First-principles data

r²SCAN+rVV10 run on monoclinic K3AuI (P21/m, #11) finished: width of hyperbolic range = 0.27 eV, mean interband ε2 from 800 to 2500 nm = 6.5
r²SCAN + SOC run on CrHfSnO6 (P-31c) finished: orbital moments (spins along c, Cr) = -0.023 μB, orbital moments (spins along [1 −1 0], Cr) = -0.037 μB
r2SCAN run on MgPt4Ga2Al (R-3m) finished: energy of formation = -0.79 eV/atom
r2SCAN run on LuP5O14 (C2/c) finished: hole mass (along c) = 4.2 m_e, hole mass (along a) = 11 m_e, hole mass (along b) = 16 m_e
r2SCAN run on orthorhombic MgNiB4 (Pbam, #55) finished: mean Bader basin volume (Mg) = 5.0 Å³, mean Bader basin volume (Ni) = 9.7 Å³, mean Bader basin volume (B) = 9.2 Å³
HSE06 run on Cs2AcNpSe4 (P2/m) finished: calculated band gap = 1.86 eV
r²SCAN+rVV10 run on monoclinic BiSb3Se6 (P21/m, #11) finished: electron mass (along b) = 0.14 m_e, electron mass (at 2° from [101]) = 0.23 m_e, electron mass (along [10−1]) = 0.52 m_e
r2SCAN run on rhombohedral Ba2Be2PuO6 (R-3m, #166) finished: volume = 14.5 Å³/atom
r²SCAN+rVV10 run on MgScInBr6 (P312) finished: volume = 31.8 Å³/atom
r2SCAN run on Nb2WAu (Cmmm) finished: energy of formation = -0.09 eV/atom
r²SCAN+rVV10 run on trigonal K3BiAs6Se12 (P-3, #147) finished: mean electron mass = 0.50 m_e
r2SCAN run on monoclinic Y4Pt2In5 (P2/m, #10) finished: reflectance (450 nm) = 48 %, reflectance (550 nm) = 54 %, reflectance (633 nm) = 56 %, reflectance (650 nm) = 57 %
r2SCAN run on Sr3Sn2Si2 (Immm) finished: plasma frequency = 3.23 eV, rms Fermi velocity = 4.86 ×10⁵ m/s, resistivity times mean free path = 24.5 ×10⁻¹⁶ Ω m², lowest plasma frequency = 2.30 eV, highest plasma frequency = 4.51 eV, resistivity times mean free path along best axis = 13.8 ×10⁻¹⁶ Ω m²
r2SCAN run on Mg6Ge2Si (Immm) finished: distance to the next valence band = 0.00 eV
r2SCAN run on triclinic PtAuF6 (P-1, #2) finished: mean Bader basin volume (Pt) = 12.3 Å³, mean Bader basin volume (Au) = 18.7 Å³, mean Bader basin volume (F) = 13.5 Å³
r2SCAN run on trigonal BaLaNi2As2 (P-3m1, #164) finished: states at the Fermi level per eV per atom of its element (Ba 5d) = 0.13, states at the Fermi level per eV per atom of its element (La 5d) = 0.23, states at the Fermi level per eV per atom of its element (La 4f) = 0.046, states at the Fermi level per eV per atom of its element (Ni 3d) = 0.47, states at the Fermi level per eV per atom of its element (As 4s) = 0.009, states at the Fermi level per eV per atom of its element (As 4p) = 0.25
r2SCAN run on trigonal Ag2Ga7 (P-31m, #162) finished: mean Bader charge (Ag) = -0.18 e, mean Bader charge (Ga) = 0.05 e
r2SCAN run on MgPt6Sn (P4/mmm) finished: interband ε2 (3 eV) = 14, interband ε2 (5 eV) = 6.8
r2SCAN run on rhombohedral Ca4MgNb3N8 (R-3m, #166) finished: elastic constant (C11) = 373 GPa, elastic constant (C12) = 95.0 GPa, elastic constant (C13) = 85.9 GPa, elastic constant (C33) = 391 GPa, elastic constant (C44) = 133 GPa, elastic constant (C14) = -6.0 GPa
r²SCAN+rVV10 run on monoclinic C6H6BrNO (P21/c, #14) finished: mean Bader basin volume (C) = 9.8 Å³, mean Bader basin volume (H) = 6.1 Å³, mean Bader basin volume (O) = 16.0 Å³, mean Bader basin volume (N) = 9.5 Å³, mean Bader basin volume (Br) = 32.9 Å³
r²SCAN+U run on monoclinic AgCo(SeO4)2 (C2/m, #12) finished: Neel temperature = 91 K, mean field temperature = 145 K, Curie Weiss temperature = -54 K, magnon bandwidth = 105 meV, fastest magnon speed = 19 km/s, slowest magnon speed = 2.9 km/s
r2SCAN run on orthorhombic Li5Pd6Sn (Cmmm, #65) finished: unscreened plasma energy of free electrons = 5.11 eV, least unscreened plasma energy over polarisations = 4.68 eV, plasmonic quality −ε1/ε2 at 633 nm = 0.65, sunlight absorbed by an opaque piece = 31 %, daylight through a 10 nm film = 31 %, width of hyperbolic range = 0.00 eV
r²SCAN+U run on triclinic CaFeP2O7 (P-1, #2) finished: gap slope with pressure = -3.4 meV/GPa, calculated gap slope with log volume = 0.25 eV, calculated least direct gap slope with log volume = 0.35 eV, log moment slope with log volume = 0.03, hydrostatic bulk modulus = 75.6 GPa
r2SCAN run on RbCr2PaO8 (C2/m) finished: field gradient Vzz (Rb) = -2.49 ×10²¹ V/m², field gradient's asymmetry (Rb) = 0.38, quadrupole coupling size (Rb) = 8.03 MHz, highest NQR line (Rb) = 4.11 MHz, field gradient Vzz (Cr) = -7.23 ×10²¹ V/m², field gradient's asymmetry (Cr) = 0.15